First-principles data

Task: estimate the WC result for ScTa2V [Pmm2].
Answer: DOS within ~0.2 eV of E_F 1.144 states/eV per atom and ⟨v_F⟩ 2.997 10⁵ m/s

Q: What does PBEsol give for Zr2TiPtSi4 [Pm]?
A: The DOS within ~0.2 eV of E_F is 0.428 states/eV per atom.